SCAN predicts that silver gallium oxide (space group R3m) has a calculated E_gap of 0.7 eV. In experiments on AgGaO2 (β, cristobalite type), the band gap is 2.18 eV. revPBE predicts that Hf₂PbBaO₆ (space group Pmm2) has a calculated E_gap of 3.6 eV. GGA-PBEsol predicts that cubic zirconia has a calculated E_gap of 3.2 eV. Experimentally, ZrO2 (Fm-3m) has a band gap of 5.8 eV (cubic fluorite, indirect). PBE0@PBE gives W₂Se₃Te (space group P3m1) a calculated E_gap of 1.8 eV. GW (G₀W₀@PBE) predicts that Mo₃WS₈ (space group Cm) (remark: doubtful: the k-points may have missed a band edge, or a crossing of bands) has a calculated E_gap of 1.3 eV. HSE predicts that Ga₂NP (space group P3m1) (cell parameters taken from Ga₂NAs) has a calculated E_gap of 0.0 eV. LDA gives yttrium nitride (space group P-6m2) a calculated E_gap of 0.0 eV. When YN (Fm-3m) is measured, the band gap is 1.5 eV. LAK predicts that Mo₂WN₃ (space group P6₃/mmc) has a calculated E_gap of 0.0 eV.